First-principles data

Within B3LYP-D4/C-PCM with no outer waters, aqueous-phase [Cd(C6H6O7)(H2O)3] (distorted octahedral, singlet, ligand bound by 1 alcohol OH and 2 carboxyl O, protonated at carboxyl O and coordinated alcohol O; ligand, in any protonation state: citrate) is found to have a Cd–O(carboxy) bond length, shortest of 2.254 Å, a maximum Cd–O(carboxyl) bond distance of 2.301 Å, a r(Cd–OH), ligand alcohol of 2.372 Å, a length of the shortest Cd–OH₂ bond of 2.323 Å and a length of the longest cadmium–water bond of 2.337 Å.